{"compound": "Lu₂Ni₂Al", "space_group": "Immm", "method": "PBEsol", "remark": "not checked against measurements", "ballistic conductance per area (across the (001) plane) [×10¹⁵ S/m²]": 0.530, "ballistic conductance per area (across the (100) plane) [×10¹⁵ S/m²]": 0.687, "ballistic conductance per area (across the (010) plane) [×10¹⁵ S/m²]": 0.386, "ballistic conductance per area (across the (110) plane) [×10¹⁵ S/m²]": 0.612, "ballistic conductance per area (across the (101) plane) [×10¹⁵ S/m²]": 0.696, "ballistic conductance per area (across the (011) plane) [×10¹⁵ S/m²]": 0.439}
{"compound": "indium gallium oxide (amorphous, 1 In per 2 Ga)", "system": "O atom (bonded to 2 In and 2 Ga; 3.56 Å from the defect) at an O vacancy (charge +2; the missing O was bonded to 1 In and 2 Ga; nearest metals Ga at 2.1 Å, In at 2.1 Å, Ga at 2.2 Å, Ga at 2.6 Å and Ga at 3.4 Å)", "method": "r2SCAN", "remark": "such values missed their lab check; a learned potential made the glass", "quadrupole coupling C_Q of ¹⁷O [MHz]": 3.30, "field-gradient asymmetry η": 0.47}
{"compound": "indium zinc oxide (amorphous, 1 In per 1 Zn)", "system": "In atom (bonded to 5 O; 2.62 Å from the defect) at interstitial H (charge -1; as a hydroxyl; nearest metals In at 2.6 Å, In at 2.7 Å, In at 3.2 Å, In at 3.2 Å and In at 3.4 Å)", "method": "HSE06 on r2SCAN geometries", "remark": "such values missed their lab check, which had only other elements; a learned potential made the glass; it may ionize in a larger cell; metals trap two of the electrons, and in HSE06 such forms are almost never as stable as charge +1", "quadrupole coupling C_Q of ¹¹⁵In [MHz]": -158}
{"compound": "(Mg, Zr)-codoped wurtzite AlN (25% and 25% of cation sites, respectively) with consecutive basal planes filled in turn by the dopants", "system": "no applied stress, Al₂₄Mg₁₂Zr₁₂N₄₈ supercell, polarity inversion in 48 f.u. via the lowest-energy unconstrained route found", "method": "r2SCAN+rVV10", "remark": "not checked against measurements; its saddle is one of uniform reversal", "switching barrier [meV per formula unit]": 51.1}
{"compound": "palladium adatom on osmium (0001)", "method": "transition-state theory on r2SCAN+rVV10", "remark": "this method missed its lab check on barriers", "rate per path of hopping in the easiest direction (25 °C) [s⁻¹]": 5.1e+08, "rate per path of hopping in the easiest direction (100 °C) [s⁻¹]": 2.7e+09, "rate per path of hopping in the easiest direction (250 °C) [s⁻¹]": 1.8e+10, "rate per path of hopping in the easiest direction (400 °C) [s⁻¹]": 5.3e+10}
{"compound": "germanium (Ge)", "system": "copper on a lattice site (Cu_Ge), at the measured lattice, charge -1, spin 1, about C3v symmetry, nucleus: Ge with 1 Cu at 2.31 Å and 3 Ge at 2.45 Å, 2.31 Å from the atom with the most spin", "method": "DD-PBE0 on HSE06 geometries", "remark": "the ground state is unsure; probably depends on the cell's size; sensitive to the k-mesh; rough, as it's sensitive to the k-mesh; the isotropic part lacks core polarization", "isotropic ⁷³Ge hyperfine coupling a [MHz]": 3.86, "axial ⁷³Ge hyperfine coupling b (A∥ = a + 2b) [MHz]": 0.05}
{"compound": "2H-MoS2", "space_group": "P63/mmc", "system": "N on S's site, 2H polytype, at the measured lattice, charge -1, C3v symmetry, local vibrational mode: the 2nd highest of 3, 2-fold degenerate", "method": "PBEsol", "harmonic wavenumber [cm-1]": 551}
{"compound": "Si(110) (rest of the surface covered with H)", "system": "reaction Si(SiH3)4(g) → Si(SiH3)3* + SiH3* (dissociative adsorption) at two bonded surface atoms (bare Si and bare Si), periodic cell with a 1.25 nm² cross section", "method": "transition-state theory on HSE06-D3(BJ)//r2SCAN+rVV10", "remark": "r2SCAN+rVV10 missed its lab check on barriers", "log10 of the rate constant of crossing the barrier in s⁻¹ (from the adsorbed state, 400 °C)": 8.2, "log10 of the rate constant of crossing the barrier in s⁻¹ (from the adsorbed state, 600 °C)": 9.2, "log10 of the rate constant of crossing the barrier in s⁻¹ (from the adsorbed state, 800 °C)": 9.8, "log10 of the rate constant of crossing the barrier in s⁻¹ (from the adsorbed state, 1000 °C)": 10.3}
{"compound": "HI(ads) → H(ads) + I(ads) on the Mo/Si-terminated (110) surface of the tetragonal phase of MoSi₂", "method": "r2SCAN+rVV10//rev-vdW-DF2", "remark": "not checked against measurements", "reaction energy (each species adsorbed separately) [eV]": -1.22}
{"compound": "IrSi", "space_group": "Pnma", "system": "Ta migration by the vacancy mechanism, on Ir's site, paired with a vacancy of Ir, axes b < a < c", "method": "r2SCAN", "Bader charge of Ta (in the lowest state) [e]": 1.45, "magnetic moment of Ta (in the lowest state) [μB]": 0, "relaxation volume (in the lowest state) [Å³]": 0.0, "shortest Ta-Si distance (in the lowest state) [Å]": 2.54, "shortest Ta-Ir distance (in the lowest state) [Å]": 2.67}
{"compound": "Al₂O₃-covered GaN(0001)", "system": "O vacancy (charge +2; 1.1 Å into the amorphous Al2O3 from the interface at the Ga face (0001) of GaN; nearest its centre are Al at 2.3 Å, Ga at 2.4 Å and O at 2.6 Å) in a stack", "method": "PBEsol on HSE06 geometries", "remark": "atoms' shifts narrowly missed their lab check; one small model of the interface; the glass has partly ordered; includes a wider rearrangement of the stack", "initial-state Al 2p binding-energy shift caused by the defect (one atom 2.3 Å from the defect's centre) [eV]": 0.51, "initial-state Ga 2p binding-energy shift caused by the defect (one atom 2.4 Å from the defect's centre) [eV]": 1.24, "initial-state O 1s binding-energy shift caused by the defect (one atom 2.6 Å from the defect's centre) [eV]": 0.70, "initial-state O 1s binding-energy shift caused by the defect (one atom 2.7 Å from the defect's centre) [eV]": 0.71, "initial-state O 1s binding-energy shift caused by the defect (one atom 2.8 Å from the defect's centre) [eV]": 0.61, "initial-state O 1s binding-energy shift caused by the defect (one atom 2.9 Å from the defect's centre) [eV]": 0.60}
{"compound": "Sc-doped Σ19 (116)[1-10] symmetric tilt grain boundary in bcc Mo", "system": "one solute per 0.61 nm² of boundary area", "method": "r2SCAN", "remark": "this method missed its lab check", "segregation energy from a substitutional site in bulk Mo (negative if bound) (most stable site) [eV]": -1.27}
{"compound": "monoclinic ZrO2", "space_group": "P21/c", "system": "Al on Zr's site next to Si on Zr's site, charge 0, spin 1/2, about C1 symmetry, nucleus: O with 1 Si at 1.66 Å and 2 Zr at 2.21 to 2.78 Å, 2.12 Å from the atom with the most spin", "method": "HSE06", "remark": "a lower, rearranged state exists", "isotropic ¹⁷O hyperfine coupling a [MHz]": -73.5, "axial ¹⁷O hyperfine coupling b (A∥ = a + 2b) [MHz]": -62.6, "quadrupole coupling eQVzz/h of ¹⁷O [MHz]": 5.72, "field-gradient asymmetry η": 0.43, "net spin on the atom (in its Voronoi cell) [electrons]": 0.374, "net s spin on the atom (in its PAW sphere) [electrons]": 0.011}
{"compound": "α-cristobalite SiO2(101) with 4.9 single silanols per nm²", "system": "band of the Si-O stretch of OH bonded to Si (mixed with the motion of the slab's own bonds; 2 modes per cell) at the reacting site after the step O-H* + SiH2I2 → O-SiH2I* + HI, 1.6 nm² cell", "method": "r2SCAN+rVV10", "remark": "not checked against measurements; the product may have lower forms", "infrared intensity (per cell, field normal to the surface) [km/mol]": 64}
{"compound": "the gas-phase insertion Si(CH3)4 + SiHCl → CH3SiHClSi(CH3)2CH3", "method": "CCSD(T)//ωB97X-D3(BJ)", "reaction enthalpy at 298 K [kJ/mol]": -186.2}
{"compound": "unsupported (110) nanosheet comprising 8 cationic layers of orthorhombic Pca21-HfO₂", "system": "polar along c, peroxide formed by adding 1 O to each face of the 36 Å² cell", "method": "r2SCAN on r2SCAN+rVV10 geometries", "remark": "not checked against measurements", "magnitude of the difference between its faces' vacuum levels [eV]": 0.01}
{"compound": "ScCl3 adsorbed on Sc/Si-terminated ScSi(010) (axes c < a < b)", "method": "optB88-vdW//rev-vdW-DF2", "remark": "the same calculation in rev-vdW-DF2 missed its lab check", "adsorption energy (negative if bound) [eV]": -4.13, "formation energy (against Sc(s), HCl(g) and H2(g)) [eV]": -8.65}
{"compound": "hydroxylated α-Al₂O₃(0001) surface (15.3 bridging OH nm⁻²)", "system": "reaction O-H* + O-SiH2Cl* → (O)2SiH2* + HCl (later ligand exchange; following O-H* + SiH2Cl2 → O-SiH2Cl* + HCl; the grafted Si is bonded to one O of the surface), 1.37 nm² slab cell", "method": "rev-vdW-DF2//r2SCAN+rVV10", "remark": "not checked against measurements", "reaction energy (to the separated products, at the best site found) [eV]": 0.69}
{"compound": "amorphous Ga-Zn oxide (Ga:Zn = 2:1)", "system": "Zn atom (bonded to 4 O; 3.91 Å from the defect) at interstitial H (charge +1; as a hydroxyl; nearest metals Zn at 2.4 Å, Ga at 2.4 Å, Ga at 2.6 Å, Zn at 2.6 Å and Ga at 2.8 Å)", "method": "r2SCAN", "remark": "not checked against measurements; a learned potential made the glass; includes a lasting rearrangement of the glass; without the cell's charged background, about 0.2 eV higher per unit of positive charge; with the core hole its sign may differ", "initial-state Zn 1s binding-energy shift (relative to its element's mean in the defect-free film) [eV]": -0.13, "initial-state Zn 1s binding-energy shift (relative to the same atom without the defect) [eV]": -0.13}
{"compound": "Ti at the coincidence interface of W(001) with TiN(001)", "system": "one solute atom per 0.80 nm², matched at 8:9 surface cells, rotated by 45°, TiN strained by -0.2% and -0.2%", "method": "r2SCAN", "remark": "not checked against measurements; an idealized interface, with no sites tried inside the TiN", "free-surface segregation energy from a substitutional site in bulk W (negative if bound) (solute on the W fracture surface) [eV]": -0.99}
{"compound": "4H-SiC", "space_group": "P63mc", "system": "O on C's site next to Sc on Si's site, in its lowest form at each charge", "method": "DD-r2SCAN", "remark": "not checked against measurements", "lowest principal value of the elastic dipole (positive if it expands the crystal) (charge -1, Fermi level at the valence band top) [eV]": 7.7, "middle principal value of the elastic dipole (positive if it expands the crystal) (charge -1, Fermi level at the valence band top) [eV]": 9.9, "highest principal value of the elastic dipole (positive if it expands the crystal) (charge -1, Fermi level at the valence band top) [eV]": 31.7}
{"compound": "amorphous InGaZnO_x (In/Ga/Zn molar ratio 10/1/1)", "system": "In atom (bonded to 5 O; 3.36 Å from the defect) at interstitial H (charge +1; as a hydroxyl; nearest metals Zn at 2.5 Å, In at 2.7 Å, In at 2.8 Å, In at 2.8 Å and In at 3.4 Å)", "method": "HSE06 on r2SCAN geometries", "remark": "such values missed their lab check, which had only other elements; a learned potential made the glass", "quadrupole coupling C_Q of ¹¹⁵In [MHz]": 257}
{"compound": "indium zinc oxide (amorphous, 1 In per 5 Zn)", "system": "Zn atom (bonded to 5 O; 3.54 Å from the defect) at interstitial H (charge -1; as a hydroxyl; nearest metals Zn at 2.3 Å, Zn at 2.5 Å, Zn at 2.5 Å, Zn at 2.5 Å and In at 2.8 Å)", "method": "LAK on r2SCAN geometries", "remark": "such values missed their lab check; a learned potential made the glass; it may ionize in a larger cell; metals trap two of the electrons, and in HSE06 such forms are almost never as stable as charge +1; includes a lasting rearrangement of the glass", "quadrupole coupling C_Q of ⁶⁷Zn [MHz]": 11.9}
{"compound": "polar orthorhombic (Pca21) ZrO2 with Ga on 6.25% of the cation sites and compensating vacancies on 1.56% of the O sites", "system": "clamped to the polar phase's (001) plane at -3% biaxial strain, in its own lowest orientation, one quasi-random Zr30Ga2O63 cell", "method": "HSE06 on r2SCAN+rVV10 geometries", "remark": "not checked against measurements", "theoretical band gap (counting any defect levels) [eV]": 5.14}
{"compound": "gold dialuminide (AuAl₂)", "space_group": "Fm-3m", "system": "antimony diffusion by exchange with a vacancy, at an Al lattice site with a paired Al vacancy, rich limits bounded by the pure elements or by spontaneously forming vacancies, no competing compounds included", "method": "RPBE on r2SCAN geometries", "remark": "the same calculation in r2SCAN missed its lab check; diffusion in real samples may be far faster", "activation energy of diffusion with equilibrium vacancies (Au-rich) [eV]": 1.28, "activation energy of diffusion with equilibrium vacancies (Al-rich) [eV]": 1.90}
{"compound": "Aurivillius-phase strontium bismuth tantalum oxide", "space_group": "Cmc2₁", "system": "gallium substituting for tantalum (Ga_Ta)", "method": "r2SCAN", "remark": "this charge state isn't settled", "local moment on the Ga atom (charge +1, in its PAW sphere) [μB]": -0.01}
{"compound": "P21/c-phase HfO₂ with 12.5% of the cation sites taken by La and 6.25% of the anion sites taken by F", "system": "fully relaxed, single Hf₂₈La₄O₆₀F₄ SQS", "method": "HSE06", "remark": "not checked against measurements", "shortest edge of the pseudocubic cell [Å]": 5.221, "middle edge of the pseudocubic cell [Å]": 5.239, "longest edge of the pseudocubic cell [Å]": 5.391}
{"compound": "the gas-phase oxidative addition W(CO)5 + GeH4 → WH(GeH3)(CO)5", "method": "PW6B95-D3(BJ) on a saddle from the learned potential OrbMol-v2", "remark": "not checked against measurements; DFT didn't confirm this saddle", "transition-state electronic energy relative to the separated reactants (singlet path, step 2 of 2) [kJ/mol]": 174.4}
{"compound": "indium zinc oxide (amorphous, 1 In per 2 Zn)", "system": "Zn atom (bonded to 4 O; 2.27 Å from the defect) at interstitial H (charge -1; as a hydroxyl; nearest metals Zn at 2.3 Å, Zn at 2.4 Å, In at 2.8 Å, Zn at 3.0 Å and In at 3.0 Å)", "method": "LAK on r2SCAN geometries", "remark": "such values missed their lab check; a learned potential made the glass; it may ionize in a larger cell; metals trap two of the electrons, and in HSE06 such forms are almost never as stable as charge +1", "quadrupole coupling C_Q of ⁶⁷Zn [MHz]": 12.9}
{"compound": "clean AlN(10-10) surface", "system": "surface Al atom (bonded to 3 N, and to Cl of the adsorbate; 0.1 Å below the adsorbate-free surface's top heavy atom) beside reacted SiHCl3 (split into Cl2HSi (on Al and N) and Cl (on Al)), surface coverage 1.08 nm⁻²", "method": "r2SCAN ΔSCF on r2SCAN+rVV10 geometries", "remark": "its lab check passed, but had no case like this; other products may be lower", "core-level Al 2p3/2 binding-energy shift (relative to the substrate's own line) [eV]": 0.48, "initial-state part of the Al 2p3/2 shift (relative to the substrate's own line) [eV]": 0.33, "final-state (screening) part of the Al 2p3/2 shift (relative to the substrate's own line) [eV]": 0.15}
{"compound": "N on O's site in amorphous Ga-Zn oxide (Ga:Zn = 5:1)", "system": "at an O site originally bonded to Ga at 1.84 Å, Ga at 1.86 Å, Ga at 2.01 Å, Fermi level at the conduction band minimum, against ½N2 and ½O2", "method": "HISS", "remark": "a learned potential made the glass; not checked against measurements, and a related check on crystals missed; one site in one model; may include the glass's own relaxation", "formation energy (charge -1) [eV]": 3.06}
{"compound": "indium gallium oxide (amorphous, 1 In per 5 Ga)", "system": "O atom (bonded to 3 Ga; 3.33 Å from the defect) at interstitial H (charge +1; as a hydroxyl; nearest metals Ga at 2.5 Å, Ga at 2.6 Å, In at 2.8 Å, Ga at 2.8 Å and In at 2.9 Å)", "method": "HSE06 on r2SCAN geometries", "remark": "such values missed their lab check; a learned potential made the glass", "quadrupole coupling C_Q of ¹⁷O [MHz]": 5.81}